{"formula": "zinc-blende GaAs", "sg": "F-43m, No. 216", "case": "iridium incorporated on the gallium sublattice, charge 0, spin 1, about Cs symmetry, nucleus: As with 1 Ir at 2.40 Å and 3 Ga at 2.45 to 2.49 Å, 2.4 Å from the atom with the most spin, mean of 2 alike", "xc": "HSE06 hybrid DFT", "remark": "the ground state is unsure; the isotropic part lacks core polarization; in a test radical the isotropic part was over 25% off the all-electron value", "principal ⁷⁵As hyperfine value (smallest in size) [MHz]": 42.7, "principal ⁷⁵As hyperfine value (middle in size) [MHz]": 48.4, "principal ⁷⁵As hyperfine value (largest in size) [MHz]": 92.4}